First-principles data

Calculations on the (111) surface of AcTe in Pm-3m with DFT (PBE) yield a surface energy of 0.67 J/m2. Calculations on orthorhombic intermetallic Ba₅Pd₃Sn₂(010) in Cmcm, orthorhombic with r²SCAN+rVV10 yield a surface energy of 0.42 J/m2. With r2SCAN meta-GGA, we obtain for the (11-20) surface of LiPt3B in P-62m a surface energy of 1.44 J/m2. With r2SCAN meta-GGA, we obtain for the (211) surface of CuAl7As8 in F-43m a surface energy of 0.90 J/m2.